Simulation summary

- La3MnAl3Sn2 (space group P-62m): r2SCAN average net Bader charge per La atom 1.29 e, average net Bader charge per Mn atom -0.63 e, average net Bader charge per Al atom -0.05 e, average net Bader charge per Sn atom -1.56 e
- Ta3Nb4V (space group P4/mmm): r2SCAN magnetic moment 0.00 Bohr magnetons per atom